Calculated properties

compound; space group; functional; remark; electron-phonon coupling constant λ; λtr along the a axis; transport electron-phonon coupling constant λtr along c; logarithmic average phonon frequency ω_log [meV]
WNi4; I4/m; r²SCAN; not checked against measurements; 0.226; 0.275; 0.281; 21.6